Calculated properties

formula & system & method & electron affinity [eV] \\
\hline
InSe & two-dimensional crystal & DFT (LDA) & 4.48 \\
CrCl$_{3}$ & two-dimensional crystal, biaxial strain ε$_{∥}$ = +1.5% & DFT-HSE06 & 4.47 \\
MoSe$_{2}$ & two-dimensional crystal, -1.2% in-plane uniaxial strain perpendicular to the shortest lattice vector & DFT (LDA) & 3.76 \\
Ge$_{2}$PBr & two-dimensional crystal & DFT-PBEsol & 4.26 \\